| crystal | case | theory | remark | result |
|---|---|---|---|---|
| single H trapped at an O vacancy in amorphous In–Zn–O with an In:Zn cation ratio of 2:1 | site with 4 In neighbours, averaged over 3 sites | HSE06 | a learned potential made the glass; not checked against measurements; in r2SCAN it would probably ionise first at some sites | lowest single-hop barrier (charge +1, H moves among the metals) 1.02 eV |
| a-InGaZnO (In:Ga:Zn = 10:1:1) | O atom (bonded to 4 In at 2.08 to 2.24 Å), defect-free, melt-quenched sample 4 | HSE06 on r²SCAN geometries | such values missed their lab check; a learned potential made the glass | quadrupole coupling C_Q of ¹⁷O -3.50 MHz |
| Al_S defect in a free-standing 2H-MoS2 monolayer | - | HSE06 | - | most stable charge with Fermi level in mid gap 0.00 e; highest stable charge 1 e; lowest stable charge -1 e |
| beta-Si3N4 | C_Si-C_Si, charge -1, spin 1/2, about C1 symmetry, nucleus: Si with 4 N at 1.72 to 1.74 Å, 2.58 Å from the atom with the most spin | HSE06 | this charge is never the stable one | net spin on the atom (in its Voronoi cell) 0.030 electrons; net s spin on the atom (in its PAW sphere) 0.009 electrons; net p spin on the atom (in its PAW sphere) 0.011 electrons; net d spin on the atom (in its PAW sphere) 0.005 electrons |
| gaseous Ni(PH3) | name: (phosphine)nickel | ωB97M-V//ωB97X-D3(BJ) | - | Ni 4s share of the extra electron's orbital in the relaxed anion 65 %; Ni 3d share of the extra electron's orbital in the relaxed anion 14 %; H 1s share of the extra electron's orbital in the relaxed anion 7 %; share of the extra electron's orbital in the relaxed anion that lies outside the free atoms' occupied shells 7 %; root-mean-square radius of the extra electron's orbital in the relaxed anion 2.4 Å |
| gas-phase reaction SiF4 → SiF3 + F | - | a collision-limit estimate on ωB97M-V//PBE0-D3(BJ) with Lindemann falloff | not checked against measurements | log10 of an upper bound on the rate constant in s⁻¹ (300 °C, in 100 Pa of N2) -44.6 |
| α-cristobalite SiO2(101) surface with 4.9 single silanol groups per nm² | O atom (in C2H6AlO; bonded to H and Al; accepting an H bond from O) of the adsorbed product of the step O-AlEt2* + H2O → O-AlEt(OH)* + C2H6 (earlier: AlEt3 monomer binds at O-H and loses Et as C2H6), θ = 0.61 nm⁻² | PBEsol ΔSCF on r²SCAN+rVV10 geometries | not checked against measurements; the product may have lower forms | core-level O 1s binding-energy shift (relative to O bonded to 2 H in gaseous H2O) -2.21 eV |
| amorphous In-Ga-Zn oxide (In:Ga:Zn = 1:3:6) | Ga atom (bonded to 4 O at 1.81 to 1.91 Å), defect-free, quenched sample 4 | HSE06 on r²SCAN geometries | such values missed their lab check; a learned potential made the glass | quadrupole coupling C_Q of ⁷¹Ga 20.4 MHz |
| gas-phase dissociative ionization e⁻ + HMe-amd → CH3NC(CH3)NH + CH3⁺ + 2 e⁻ | parent molecule: N,N'-dimethylacetamidine | B2GP-PLYP-D3(BJ)//ωB97X-D3(BJ) | this method's mean absolute error is over its lab check's limit | thermochemical threshold energy at 0 K 13.14 eV |
| SiH2Cl2(ads) on clean Ni(111) | coverage 1.20 per nm², reacted: split into SiHCl (on Ni), H (on Ni) and Cl (on Ni), 1 Si-H and 1 Si-Cl bonds opened | vdW-DF2 | the same calculation in r2SCAN+rVV10 missed its lab check | reactive adsorption energy from the gas (negative if exothermic) -1.12 eV |
| gas-phase reaction Ir(Me-amd)(C2H4)2 → Ir(C2H4)2 + Me-amd | Me-amd: N,N'-dimethylacetamidinato | a collision-limit estimate on PBE0-D3(BJ) | not checked against measurements | log10 of an upper bound on the high-pressure rate constant in s⁻¹ (200 °C) -16.0; log10 of an upper bound on the high-pressure rate constant in s⁻¹ (300 °C) -9.7; log10 of an upper bound on the high-pressure rate constant in s⁻¹ (400 °C) -5.3 |
| gaseous C6F5 | name: pentafluorophenyl radical | PBE0-D3(BJ)//ωB97X-D3(BJ) | a ground state's spin is unsure | adiabatic ionization energy 9.52 eV |